We ran RPBE on diffusion of the interstitial N along the coincidence interface of Al3Sc(111) with Ti(0001) (domain matching at 1:4 surface unit cells, 0° twist, Ti carrying strains of -1.6% and -1.6%) (remark: the same calculation in r2SCAN missed its lab check; an idealized interface; the defect probably lies lower away from the interface) and found that its segregation energy relative to the same defect in bulk Al3Sc (negative = favourable) is -1.51 eV.